First-principles data

| Formula | Symmetry | Case | Method | Remark | Result |
|---|---|---|---|---|---|
| Rh₂VSn | I4/mmm | - | DFT-PBE | - | net moment 0.0 μB/atom |
| LiAg2SbS3 | Cc | gap: HSE06, wavelength: 589, thickness: 500 | an independent-particle absorption spectrum (r²SCAN+rVV10, shifted to HSE06's gap) | - | calculated height of the onset of absorption above the band gap 0.46 eV; spread of the onset of absorption between polarisations 0.23 eV; absorption coefficient at 589 nm 0.00 per μm; limiting solar efficiency of a film 500 nm thick 7.4 %; refractive index at 589 nm 2.93; birefringence at 589 nm 0.227 |
| CsScMgSb₂ | I4̄m2 | - | DFT (r2SCAN) | - | density 4.05 g/cm³; energy above competing phases 29 meV/atom; cohesive energy 3.17 eV/atom |
| Ba₂Cr₃RuAs₄ | C2/m | - | DFT (r2SCAN) | - | volume 22 Å³/atom |
| In₃GaAl₂O₉ | Cm | - | DFT (r2SCAN) | - | energy of formation -2.3 eV/atom |
| ordered MnBr₀.₅Cl₁.₅ | P3̄m1 | - | DFT-PBE | - | energy of formation -1.0 eV/atom |
| K₄NaAs₂ | R3̄m | - | r²SCAN+rVV10 | the magnetic order is undecided | largest atomic moment 0.26 μB; magnetisation 0.04 T; size of the spin polarisation at Fermi level 100 %; lead of parallel spins over the best other order 1 meV per magnetic atom |
| LaWO3N | Ima2 | - | PBEsol, Reuss's bound at 300 K | - | Reuss bulk modulus at 300 K by PBEsol 106 GPa |
| Tl₂GdInTe₄ | I4̄2m | - | r²SCAN+rVV10 | - | volume 33 Å³/atom |
| Mn3O2F2 | C2/m | - | DFT (r2SCAN) | - | density 4.34 g/cm³; energy above competing phases 128 meV/atom; cohesive energy 4.65 eV/atom |
| KCu₃Cd(CN)₆ | P312 | - | DFT (r2SCAN) | - | net moment 0.0 μB/atom |
| MnSb₂O₆ | P4₂/mnm | - | DFT (r2SCAN) | - | density 6.23 g/cm³; energy above competing phases 14 meV/atom; cohesive energy 4.50 eV/atom; states at Fermi level 0.12 per eV per atom |